DFT results

AlPO4 (space group Cmcm) / AFQMC on cohesion (against r²SCAN) / auxiliary-field quantum Monte Carlo correction to the cohesive energy 0.00 eV/atom
Ge2SeS (space group Pmc21) / r²SCAN+rVV10 / mass per unit volume 4.75 g cm⁻³ / energy relative to competing phases 31 meV atom⁻¹ / E_coh per atom 3.72 eV/atom